Simulation summary

Compound; Space group; Case; Functional; Length of the most stretched Zn–Te bond at 17.5% shear strain [angstrom]; Length of the most stretched Zn–Te bond at 21% shear strain [angstrom]; Length of the most stretched Zn–Te bond at 24.5% shear strain [angstrom]; Length of the most stretched Zn–Te bond at 28% shear strain [angstrom]; Length of the most stretched Zn–Te bond at 31.5% shear strain [angstrom]; Length of the most stretched Zn–Te bond at 35% shear strain [angstrom]
cubic ZnTe; F-43m, No. 216; in shear on (111) along [11-2], other stresses relaxed; r2SCAN; 2.681; 2.691; 2.700; 2.710; 2.719; 2.732